DFT results

A dilute Si solute in LaNiBN [P4/nmm] was studied in r²SCAN (remark: it replaces B), where its ΔH_sol at saturation equals 0.66 eV and its change in volume on solute incorporation equals 10.0 Å³ per solute atom.